Si₅Ge₂C (P4̄2m)
functional: LDA
remark: doubtful: it includes the strain energy of another functional's geometry
E_mix (ref. Si₅Ge₃ and Si₅C₃, both P4̄3m): 131.6 meV/atom